crystal	space group	case	functional	remark	result
In₂O₃ with an amorphous structure	-	O atom (bonded to 4 In; to 3 In without the defect; 3.82 Å from the defect) at interstitial H (charge -1; as a hydroxyl; nearest metals In at 2.5 Å, In at 2.6 Å, In at 2.8 Å, In at 2.9 Å and In at 3.3 Å)	HSE06 on r²SCAN geometries	such values missed their lab check; a learned potential made the glass; it may ionize in a larger cell; metals trap two of the electrons, and in HSE06 such forms are almost never as stable as charge +1	C_Q(¹⁷O) 3.28 MHz
tetragonal SrTiO3	I4/mcm	Os on Ti's site, charge +2, spin 1, about C1 symmetry	DD-PBE0 on HSE06 geometries	some of the distortion may be the host's own	summed spin population Σρ(O) 0.73 electrons; summed spin population Σρ(Os) 1.21 electrons; summed spin population Σρ(Sr) 0.02 electrons; summed spin population Σρ(Ti) 0.04 electrons
B1 magnesium oxide	-	Mg-site Na, Q = 0, S = 1/2, point group ~Cs	r²SCAN on HSE06 geometries	HSE06, which gave the structure, may spread the hole too far; its structure isn't quite that of the measured centre	summed spin population Σρ(Mg) -0.04 electrons; summed spin population Σρ(Na) 0.00 electrons; summed spin population Σρ(O) 1.04 electrons
amorphous Al2O3 on amorphous SiO2	-	Si atom (bonded to 4 O at 1.58 to 1.65 Å; 3.1 Å from the defect's centre; 6.1 Å into the amorphous SiO2 from the other interface) at an O vacancy (charge +2; 4.8 Å into the amorphous SiO2 from the interface) in a stack	HSE06 ΔSCF	atoms' shifts narrowly missed their lab check; one small model of the interface; atoms move off their sites; the frozen core made Si's shifts 12% too large in test molecules	defect-induced shift in the Si 2p binding energy of the same atom 1.05 eV
gaseous BMe(CH2Ph)	-	name: (benzyl)(methyl)boron	ωB97M-V//ωB97X-D3(BJ)	not checked against measurements	AEA 0.33 eV
rutile (titanium dioxide)	-	Ti-site Ag, charge 0, spin 1/2, about D2h symmetry, nucleus: Ti with 6 O at 1.92 to 2.02 Å, 2.97 Å from the atom with the most spin, mean of 2 alike	PBEsol on HSE06 geometries	hardly checked against measurements for such a metal; this charge is never the stable one	isotropic part of the ⁴⁷Ti hyperfine tensor 0.81 MHz; dipolar hyperfine constant T for ⁴⁷Ti (A∥ = a_iso + 2T) 0.26 MHz
reaction Ru(PhEt)* + O* → Ru* + cyclo[C(CH2CH3)CH(O)CHCHCHCH]* on Ru(10-15)	-	PhEt: ethylbenzene	harmonic transition-state theory on rev-vdW-DF2	this method missed its lab check on barriers; an adsorbate's ring lies on the surface, and has nearly left its metal; the barrier may be too low, as DFT didn't follow the whole path; a much lower path may exist; only an estimate, as no saddle converged	200 °C forward rate constant per site at unit coverages, log10(k/s⁻¹) -19.4; 300 °C forward rate constant per site at unit coverages, log10(k/s⁻¹) -13.5; 400 °C forward rate constant per site at unit coverages, log10(k/s⁻¹) -9.4
As dangling bond (backed by two Ga and one In) with S in place of the As near the interface of Al2O3 on In0.5Ga0.5As(110)	-	0.6 Å inside In₀.₅Ga₀.₅As from interface 1, the top In₀.₅Ga₀.₅As (110) surface capped by Al₂O₃	HSE06	one site in one model; one charge is only metastable; the carrier is trapped on other atoms nearby; this method missed its lab check	ε(+1/0) − E_VBM, In₀.₅Ga₀.₅As -0.21 eV
4H-silicon carbide	-	Si-site B complexed with a F interstitial, 4H polytype, charge -1, spin 1/2, on the quasi-cubic site of Si, about C1 symmetry, nucleus: C with 4 Si at 1.88 to 1.91 Å, 3.31 Å from the atom with the most spin	r²SCAN on HSE06 geometries	this charge is never the stable one; in a test radical the isotropic part was over 25% off the all-electron value	A_iso(¹³C) 25.6 MHz; dipolar ¹³C hyperfine coupling constant T (A∥ = a_iso + 2T) 2.73 MHz
orthorhombic iridium monosilicide (IrSi)	Pnma	Ni diffusion by exchange with a vacancy, Si-substitutional, in a pair with V_Si, axes chosen so that c > a > b, rich limits at Δμ_i = 0 or zero vacancy formation energy, whichever is reached first, without other compounds	optB86b-vdW on r²SCAN geometries	the same calculation in r2SCAN missed its lab check; an upper bound; diffusion in real samples may be far faster	diffusion activation energy at the equilibrium vacancy concentration under Ir-rich conditions 2.46 eV; diffusion activation energy at the equilibrium vacancy concentration under Si-rich conditions 3.76 eV
bond cleavage in Ta(CH₃O)₅(NH₂)* yielding Ta(CH₃O)₅(NH)* + H* on ε-TaN(10-11) terminated by N atoms	-	-	optB88-vdW//rev-vdW-DF2	the same calculation in rev-vdW-DF2 missed its lab check	energy barrier for the surface reaction from the adsorbed initial state 1.27 eV
alpha-cristobalite SiO₂ (101) surface carrying 4.9 × 10¹⁴ single silanols/cm²	-	band of the Si-O stretch of OH bonded to Hf and Si (one mode per cell) at the reacting site after the step O-HfCl3* + MeNH2 → O-HfCl2(NHMe)* + HCl (earlier: HfCl4 binds at O-H and loses Cl as HCl), 1.6 nm² per periodic cell	PBEsol	not checked against measurements; another conformer than in r2SCAN+rVV10; the product may have lower forms	out-of-plane IR intensity per cell 50 km/mol
polar orthorhombic hafnium oxide	Pca2₁	Hf-site Sr complexed with Hf-site Ta, charge 0, spin 1/2, about C1 symmetry, nucleus: O with 1 O at 2.08 Å, 2 Hf at 2.08 Å and 1 Sr at 2.32 Å, with the most spin	r²SCAN on HSE06 geometries	this charge is never the stable one; the electron may be partly the host's own; in a test radical the isotropic part was over 25% off the all-electron value	¹⁷O Fermi contact term -84.7 MHz; electron–nuclear dipolar coupling constant T for ¹⁷O (A∥ = A_iso + 2T) -91.4 MHz
Al(C2H5)2I adsorbed on Al-terminated θ-CuAl2(001)	-	-	rev-vdW-DF2	this method missed its lab check on binding energies	harmonic Gibbs free energy of adsorption at 10 Pa and 200 °C -0.23 eV; harmonic Gibbs free energy of adsorption at 10 Pa and 300 °C 0.04 eV; harmonic Gibbs free energy of adsorption at 10 Pa and 400 °C 0.31 eV
ordered Hf₀.₅Zr₀.₅O₂	Pc	Hf-site La complexed with Hf-site W, polar orthorhombic phase, Hf and Zr in alternate (001) planes, charge -1, spin 1, about C1 symmetry, nucleus: O with 1 W at 2.07 Å, 1 Hf at 2.14 Å and 1 Zr at 2.15 Å, 2.07 Å from the atom with the most spin	r²SCAN on HSE06 geometries	the sign means little, as η is near 1	quadrupolar coupling constant χ of oxygen-17 2.58 MHz
hydroxylated (0001) surface of wurtzite-type ZnO, bearing 5.6 bridging OH groups per square nanometre	-	reaction O-ZnEt* + O → O-ZnO* + Et (ligand's substitution by a radical; following O-H* + ZnEt2 → O-ZnEt* + C2H6; the grafted Zn is bonded to one O and one OH of the surface), in-plane supercell area 1.08 nm²	rev-vdW-DF2//r²SCAN+rVV10	not checked against measurements; other bonds change too; the polar slab has an unscreened field	overall reaction energy, from separated reactants to separated products -1.56 eV
an O vacancy near the interface of amorphous Al2O3 on SnO(001)	-	2.7 Å into the amorphous Al2O3 from interface 1, total charge 0, reaction: the O vacancy + H2 → 2 H on its cations	RPBE	one path at one site in one model; the products have a lower arrangement; not checked against measurements	final-state energy, E_FS, with the bare neutral site and H₂ in the gas phase as the energy zero -0.51 eV
hexagonal vanadium nitride (VN)	P-6m2	Ga diffusion by exchange with a vacancy, at a N lattice site with a paired N vacancy, rich limits bounded by the pure elements or by spontaneously forming vacancies, no competing compounds included	RPBE on r²SCAN geometries	the same calculation in r2SCAN missed its lab check; a structure wasn't relaxed in its final electronic state; an upper bound; diffusion in real samples may be far faster	diffusion activation energy at the equilibrium vacancy concentration under V-rich conditions 3.58 eV; diffusion activation energy at the equilibrium vacancy concentration under N-rich conditions 5.52 eV
oxidation of the Ge-Ge bond in the Ge(OH)₃-GeH₃ cluster (a model for germanium) by CH3C(O)OOH in the presence of HF in aqueous medium	-	3 additional explicit water molecules, 1 M preassociated etchant, stepwise oxidation	r²SCAN-D4/SMD//B3LYP-D4	this method missed its lab check; ωB97M-V's barriers for Ge and SiGe are far above those from measured etch rates	overall free-energy barrier ΔG‡ (25 °C, largest climb from the reactants or any earlier minimum) 73.1 kJ mol⁻¹; log10 of the pseudo-first-order Eyring rate constant per bond in s⁻¹ at 25 °C and 1 mol/L preassociated etchant 0.0
the reaction MoO2I2* → MoO2I* + I* on Mo(321) precovered with 5.4 Si per nm²	-	1.11 nm² cell	harmonic transition-state theory on rev-vdW-DF2	this method missed its lab check on clean surfaces' barriers; it may split as it lands; may be too fast, as any rise to the separated fragments isn't counted	log10 of the forward rate coefficient in s⁻¹ at 200 °C 9.6; log10 of the forward rate coefficient in s⁻¹ at 300 °C 10.1; log10 of the forward rate coefficient in s⁻¹ at 400 °C 10.5
otherwise bare TiC(100) slab with adsorbed GaMe3	-	0.82 intact molecules per nm²	rev-vdW-DF2	the same calculation in r2SCAN+rVV10 missed its lab check; at best metastable, as a reacted form is lower in r2SCAN+rVV10	E_ads (negative for stable adsorption) -1.29 eV
amorphous Ga-Zn-O with Ga:Zn = 1:2	-	Zn atom (bonded to 4 O; 2.73 Å from the defect) at an O vacancy (charge +2; the missing O was bonded to 3 Zn; nearest metals Zn at 2.1 Å, Zn at 2.7 Å, Zn at 2.7 Å, Ga at 3.2 Å and Zn at 3.3 Å)	r2SCAN	such values missed their lab check; a learned potential made the glass; includes a lasting rearrangement of the glass; the sign means little, as η is near 1	electric quadrupole interaction constant C_Q(⁶⁷Zn) -30.5 MHz; EFG asymmetry parameter η 0.95
hydroxylated monoclinic ZrO2(-111), with 4.5 bridging OH per nm²	-	reaction O-Zr(NMe2)3* → O-ZrH(NMe2)2* + MeN=CH2 (β-hydride elimination; following O-H* + Zr(NMe2)4 → O-Zr(NMe2)3* + HNMe2; the grafted Zr is bonded to two O of the surface), 1.33 nm² cell	HSE06-D3(BJ)//r²SCAN+rVV10	-	theoretical initial band gap E_g of the thin slab with its surface states 4.12 eV; E_HOMO − E_vac of the slab before the reaction step -5.58 eV; energy of the slab's lowest unoccupied state relative to the vacuum level before reaction -1.46 eV; theoretical thin-slab band gap including surface states at the transition state 4.25 eV; theoretical thin-slab band gap including surface states after the reaction and removal of any gaseous product 4.50 eV; slab HOMO energy vs. vacuum after reaction (any gas-phase product removed) -6.56 eV
aqueous conversion of [Pb(H3SiO4)2(H2O)2] (distorted seesaw, singlet, ligand bound by 2 O, protonated at O ×6) to [Pb(H3SiO4)2(H2O)] (trigonal pyramidal, singlet, ligand bound by 2 O, protonated at O ×6)	-	balanced by liquid water; ligand, in any protonation state: silicate	r²SCAN-D4/SMD//B3LYP-D4 with no outer waters	not checked against measurements	ΔG⦵ at 25 °C -8.7 kJ mol⁻¹
amorphous In-Ga-Zn oxide (In:Ga:Zn = 1:1:4)	-	Ga atom (bonded to 4 O; 3.28 Å from the defect) at interstitial H (charge -1; as a hydroxyl; nearest metals Zn at 2.3 Å, Zn at 2.5 Å, Zn at 2.5 Å, Zn at 2.6 Å and Ga at 2.9 Å)	LAK on r²SCAN geometries	such values missed their lab check; a learned potential made the glass; it may ionize in a larger cell; metals trap two of the electrons, and in HSE06 such forms are almost never as stable as charge +1; includes a lasting rearrangement of the glass	⁷¹Ga NMR quadrupolar coupling parameter C_Q 21.9 MHz
a C vacancy near the interface of nitrided SiO2 on the polar faces of 4H-SiC	-	3.8 Å into the 4H-SiC from interface 1, the Si face, (0001), of 4H-SiC against nitrided SiO2	r2SCAN	one site in one model; shallow levels aren't counted	stable charge state at the VBM of 4H-SiC 2 e; stable defect charge in the n-type limit (E_F = E_CBM) of 4H-SiC -2 e
CH₃I/NiAl(100) (Al-terminated)	-	-	rev-vdW-DF2	-	minimum adsorbate–surface I–Al distance 2.75 angstrom; length of the C–H bond in the adsorbed state 1.09 angstrom; length of the C–I bond in the adsorbed state 2.25 angstrom
amorphous Ga-Zn-O with Ga:Zn = 2:1	-	O atom (bonded to 2 Ga and 1 Zn; 3.58 Å from the defect) at interstitial H (charge +1; as a hydroxyl; nearest metals Ga at 2.4 Å, Ga at 2.6 Å, Zn at 2.6 Å, Ga at 2.6 Å and Zn at 3.2 Å)	LAK on r²SCAN geometries	such values missed their lab check; a learned potential made the glass	C_Q(¹⁷O) 4.76 MHz
H₃O⁺ attack on Si(SiH₃)₂F-SiH₃ (a molecular model of silicon) in water with hydrolysis of the Si–Si bond	-	3 additional explicit water molecules, 1 M etchant, associative mechanism	ωB97M-V/SMD//B3LYP-D4	this method missed its lab check; no saddle was found, so a constrained structure stands in for it; probably too high, as the hydronium must stay beside the bond	electronic energy change from the separated reactants to the first transition state (forming the Si-O bond) 41.1 kJ mol⁻¹
Si(100) p(2×2) with buckled dimers and no adsorbates	-	reaction H2O → OH* + H* (dissociative adsorption), A_cell = 1.18 nm²	r²SCAN+rVV10	the path was followed in a higher electronic state	change in the cell's outward dipole with the products adsorbed, from the surface before the step 0.16 e Å
B₂H₆(ads) on freestanding ML-WS₂	-	0.72 intact molecules per nm²	r²SCAN+rVV10	not checked against measurements	E_ads (negative for stable adsorption) -0.21 eV
Re(0001) + 8.6 F nm⁻² (terrace)	-	etch step *ReF4 + *F → ReF5(g) (the Re is an adatom, and takes F from the terrace), 1.05 nm² slab cell	r²SCAN+rVV10	the open-shell product is less sure; the reference surface relaxed to a lower form; the surface rearranged as it relaxed	ZPE(separated products) − ZPE(reactants) 0.00 eV